crystal  space group  theory  remark  result
Al4BAs5  R3m  hybrid DFT (HSE06)  -  me* 0.14 m_e
Sr2BiSbO6  R-3  BLYP  doubtful: it includes the strain energy of another functional's geometry  energy relative to the composition-weighted average of SrBiO3 and SrSbO3 in their R-3 forms -110.2 meV atom⁻¹